Simulation summary

ScAl3N4 in Amm2, +2% biaxial strain in the (010) plane, other dimensions held by PET-MAD-S 1.6 (machine-learned potential) -> E_strain 12.13 meV per atom, mean biaxial stress (tension positive) 8.191 GPa
rhombohedral Al₅AsSb₄ in R3m, #160 by HSEsol -> lowest q = 0 optical phonon frequency ν_opt (minus sign if imaginary) 40.62 cm^-1
orthorhombic Cl₂H₅N in Imm2, #44, at 4 GPa by rVV10 -> V/N 11.7 Å3/atom
trigonal Ca₂IP in P-3m1, #164 by DFT-r2SCAN (remark: without LO-TO splitting) -> highest optical phonon frequency at Γ 268 cm^-1
rhombohedral AgH₂K in R3m, #160 by DFT (LDA) (remark: without LO-TO splitting) -> highest optical phonon frequency at Γ 1078 cm^-1
orthorhombic AlAs₃Ga₃P in Pmm2, #25, -1.5% uniaxial strain along [010] by DFT-HSE06 -> theoretical smallest direct gap 1.904 eV
triclinic MgPSb₃Si₂Zn in P1, #1, +0.8% uniaxial strain along [001] by DFT-r2SCAN (remark: without LO-TO splitting) -> highest optical phonon frequency at Γ 422 cm^-1
trigonal NTaV in P-3m1, #164, on the lattice of TaNbN by DFT-r2SCAN -> product of resistivity and electron mean free path along the c direction 12.38 10⁻¹⁶ Ω m²
CsTiO6Cl in P312 by DFT-r2SCAN -> lowest q = 0 optical phonon frequency ν_opt (minus sign if imaginary) 59.14 cm^-1, direction-averaged optical dielectric constant 3.610, mean long-wavelength refractive index 1.900
trigonal barium phosphide (Ba₃P₂) in P-3m1, #164 by PET-OMAD-S (machine-learned potential) -> lowest q = 0 optical phonon frequency ν_opt (minus sign if imaginary) 68.53 cm^-1
orthorhombic CuIr₂Zn₃ in Cmmm, #65 by DFT-PBEsol -> density of states N(E) averaged over approximately E_F ± 0.2 eV 0.195 states/eV per atom, Hill shear modulus 73.32 GPa, E_Hill 195.8 GPa, Poisson's ratio (Voigt–Reuss–Hill average) 0.335, aggregate compressional wave velocity V_P 4.660 km/s, polycrystalline transverse sound velocity 2.321 km/s
tetragonal FLuSe in P4/nmm, #129 by r2SCAN+D3(BJ) -> direction-averaged optical dielectric constant 6.266, mean long-wavelength refractive index 2.503